Simulation summary

We ran r²SCAN+rVV10 on monoclinic C10H13N3O3 (P21) and found that its electron effective mass is 7.70 m₀.